DFT results

When the etch step (*N)2(*NH)SiF + HF(g) + H2O(g) → (*N)2SiF2···*NH2 + H2O(g) (HF adding across the Si-N back bond (to *NH), with H2O as the proton's relay; biaxially strained by -4%) on β-Si3N4(0001) with 6.0 NH2 and 6.0 NH per nm² (1.38 nm² cell) is calculated with HSE06-D3(BJ)//r²SCAN+rVV10 (remark: not checked against measurements), the ΔE_ads of the co-adsorbed reactant pair (negative if favorable) is -1.34 eV. We ran RPBE//r²SCAN+rVV10 on the etch step (*O)3Si(OH) + HF(g) + NH3(g) → (*O)2SiF(OH) + *OH + NH3(g) (HF breaking the Si-O back bond, with NH3 as the proton's relay) on TMS-functionalized amorphous SiO₂ with 2.1 O-TMS groups/nm² and 2.1 OH groups/nm² (reacting Si initially has O nearest neighbors at 1.60, 1.61, 1.62 and 1.65 Å and loses its bond to the one at 1.61 Å, 1.45 nm² cell) (remark: not checked against measurements; a proton is already shared or passed in the adsorbed state; one patch of a glass that a learned potential made; one site of one small amorphous model) and found that its ΔE_ads of the co-adsorbed reactant pair (negative if favorable) is -0.35 eV.